CaAuZn (Pnma) by DFT (PBEsol) → ΔEf -0.61 eV/atom
tetragonal YSiGe (I-4m2, #119), superlattice with a 1 + 1 repeat by r2SCAN meta-GGA → ΔEf -0.57 eV/atom